Simulation summary

We ran r2SCAN on Cu_Si in zinc blende Si₀.₅Ge₀.₅ (space group F4̄3m, no. 216) (atomically ordered alloy, net magnetization 0 μB/cell (q = -1), 1 μB/cell (q = -2)) (remark: the spin is unsure; such barriers missed their lab check, and real ones can be far lower) and found that its ΔE_b for electron capture, q = -1 (classical, from potential energy curves along the configuration coordinate) is 0.10 eV, its Marcus activation energy for electron capture by the defect in charge state -1 is 0.13 eV and its Marcus-theory energy barrier to hole capture, initial charge -2 is 1.17 eV.
We ran LAK on r²SCAN geometries on an O atom (bonded to 1 In and 3 Zn; 3.69 Å from the defect) at an O vacancy holding two H (charge 0; as two H on metals; the missing O was bonded to 1 Ga and 3 Zn; nearest metals Ga at 1.6 Å, Zn at 2.1 Å, Zn at 2.2 Å, Zn at 2.7 Å and Zn at 3.4 Å) in amorphous indium gallium zinc oxide with an atomic ratio of In:Ga:Zn = 1:3:6 (remark: such values missed their lab check; a learned potential made the glass) and found that its C_Q(¹⁷O) is -2.75 MHz.